With PET-OMAD-S (machine-learned potential), we obtain for ZrAuSn (space group Pnma) a minimum optical phonon frequency ω$_{min}$ at the Γ point (imaginary modes negative) of 44.12 1/cm. Calculations on Al$_{3}$Co$_{4}$Ti (space group I4/mmm) with EAM (force field) yield a minimum optical phonon frequency ω$_{min}$ at the Γ point (imaginary modes negative) of 91.33 1/cm. With r2SCAN+D3(BJ), we obtain for bromoform (CHBr$_{3}$) (space group P6$_{3}$) a minimum optical phonon frequency ω$_{min}$ at the Γ point (imaginary modes negative) of 34.29 1/cm. With PET-OMat-S (machine-learned potential), we obtain for Ag$_{3}$Ta$_{5}$ (space group C2/m) a minimum optical phonon frequency ω$_{min}$ at the Γ point (imaginary modes negative) of -27.17 1/cm. With DFT (r2SCAN), we obtain for TlMnF6 (space group R-3) a minimum optical phonon frequency ω$_{min}$ at the Γ point (imaginary modes negative) of 83.04 1/cm. With PET-OMat-S (machine-learned potential), we obtain for Au$_{7}$Ru (space group Fm$\bar{3}$m) a minimum optical phonon frequency ω$_{min}$ at the Γ point (imaginary modes negative) of 51.22 1/cm. Calculations on Ru$_{4}$CrV$_{5}$ (space group P4/mmm) with MACE-MPA-0 (machine-learned potential) yield a minimum optical phonon frequency ω$_{min}$ at the Γ point (imaginary modes negative) of 62.55 1/cm. Calculations on AlFeGe (space group P4$_{2}$/mmc) with SevenNet-0 (machine-learned potential) yield a minimum optical phonon frequency ω$_{min}$ at the Γ point (imaginary modes negative) of -89.58 1/cm.